pyrite-type N2Si(001) surface, 11.1 Å thick film / rSCAN / electron affinity 2.32 eV
Br6CdMn2, 2D slab / DFT-PBEsol / electron affinity 4.32 eV
Ca2N3Nb(001) surface (C2/c), 10.5 Å thick film / DFT (LDA) / electron affinity 1.70 eV
GaO (Immm), (010) surface, 6.0 Å film / SCAN+rVV10 / electron affinity 3.20 eV
cesium dibromoiodide(11-20) surface (R-3m), 6.4 Å thick film / WC / electron affinity 4.10 eV
CsGaBiH (P3m1), (11-20) surface, 13.6 Å film / DFT (LDA) / electron affinity 2.82 eV
SnZnSe2 (P63mc), sheet, 3 layers / r2SCAN-L (remark: doubtful) / electron affinity 6.19 eV
AlIn3N3P(010) surface (Cm), 7.1 Å thick film / HSEsol / electron affinity 3.88 eV
O3PbRb2(110) surface (Pnma), 7.9 Å thick film / DFT-PBEsol / electron affinity 2.68 eV
CdZnTe2 (Pmc21), (110) surface, 7.7 Å film / DFT (LDA) / electron affinity 4.04 eV
ordered Cd0.25Zn0.75S0.75Te0.25(010) surface (Cm), 5.9 Å thick film / HSE12s / electron affinity 3.24 eV
ordered AgBS0.5Se1.5(100) surface (C2), 9.0 Å thick film / DFT-PBEsol / electron affinity 4.11 eV
LaYO3 (P6/mmm), (10-11) surface, 16.2 Å film / HSE12 / electron affinity 1.17 eV
AgSScSe2Sr(110) surface (Cmcm), 11.5 Å thick film / DFT-r2SCAN / electron affinity 3.43 eV
AgBaS2ScSe(110) surface (Cmcm), 7.7 Å thick film / DFT-HSE06 / electron affinity 2.20 eV
BrCl2LiMg(010) surface (P21/m), 7.5 Å thick film / DFT-PBEsol / electron affinity 2.58 eV
Rb2MgCdF6 (Fm-3m), (110) surface, 6.0 Å film / DFT-HSE06 / electron affinity 2.90 eV
ordered Sn0.75Ge0.25SSe, 2D slab / vdW-DF-C09 / electron affinity 5.51 eV
Cs2HPbSb(010) surface (P21/m), 13.9 Å thick film / DFT-r2SCAN / electron affinity 2.58 eV
CuGaSe3Zr(110) surface (Cmcm), 10.8 Å thick film / DFT-HSE06 / electron affinity 4.05 eV
Ba3Bi2Na3P(10-10) surface (P-62m), 14.5 Å thick film / DFT-PBEsol / electron affinity 2.63 eV
As3GeInZn(010) surface (Cm), 6.1 Å thick film / DFT-PBEsol / electron affinity 4.79 eV
SrAuAs (P-6m2), (11-20) surface, 8.8 Å film / DFT-r2SCAN / electron affinity 3.33 eV
Ag2GeHgSe2Te2(110) surface (Fmm2), 12.3 Å thick film / DFT-HSE06 (remark: doubtful: the cells may differ in a second way, such as a distortion that only some of them made, so their differences needn't come from the stated change) / electron affinity 4.73 eV
AgO2Rb(100) surface (C2/c), 13.1 Å thick film / HISS / electron affinity 2.83 eV
BiNbO4 (I41/a), (001) surface, 8.4 Å film / DFT-HSE06 / electron affinity 3.86 eV
F4GeMg (P1), 2D slab, 1 ML / rVV10 / electron affinity 1.77 eV
rubidium calcium chloride(11-20) surface (R3c), 3.8 Å thick film / DFT-HSE06 / electron affinity 1.87 eV
BO2SeY(100) surface (Cmc21), 11.2 Å thick film / vdW-DF / electron affinity 2.44 eV
Ga2Al5N7 (C2/m), (100) surface, 9.1 Å film / DFT-PBEsol (remark: doubtful: the cells may differ in a second way, such as a distortion that only some of them made, so their differences needn't come from the stated change) / electron affinity 2.98 eV
Ag2Cr2Se6Ti(10-10) surface (P-31m), 10.8 Å thick film / DFT-r2SCAN / electron affinity 5.01 eV
Tl2HfSe3 (P21/m), (010) surface, 7.9 Å film / HISS / electron affinity 3.21 eV